DFT results

Compound, Symmetry, Case, Theory, Calculated band gap [eV], expt.
marcasite FeTe2, Pnnm, based on the r2SCAN crystal structure, B3LYP, 1.5, band gap 0.92 eV (thermal gap)
PtSe2, P-3m1, -, vdW-DF-cx, 0.0, "PtSe2 (1T, P-3m1): band gap 0.62 eV (film, bilayer, scanning tunneling spectroscopy)"